formula, symmetry, functional, remark, piezoelectric coefficient e14 [C/m2]
cubic AgAlCr₄Se₈, F-43m, r2SCAN and HSE06, signs depend on the cell's orientation, -0.11